Hf2CoGe2 (P4/mbm); PBEsol; lowest optical phonon at the zone centre (negative if imaginary): 65.14 cm⁻¹
TaNbP2 (Pc); MACE-MPA-0 (machine-learned potential); lowest optical phonon at the zone centre (negative if imaginary): 97.81 cm⁻¹
Pb2SnS2Te (P-3m1); PBEsol; lowest optical phonon at the zone centre (negative if imaginary): 27.13 cm⁻¹
HfTi4N4 (I4/m); SevenNet-0 (machine-learned potential); lowest optical phonon at the zone centre (negative if imaginary): 121.6 cm⁻¹